(2×2)-O/Ru(0001) (0.25 ML, hcp hollow), surface Ru atom (bonded to 9 Ru, and to C of the adsorbate; 1.1 Å below the adsorbate-free surface's top heavy atom) beside reacted W(CO)6 (split into C5O5W (on Ru) and CO (on Ru)), coverage 0.99 × 10¹⁴ cm⁻²
functional: r²SCAN on r²SCAN+rVV10 geometries
remark: other products may be lower
ground-state Bader charge of Ru: 0.10 e
Bader charge on core-ionised Ru, counting the hole's positive charge: -0.21 e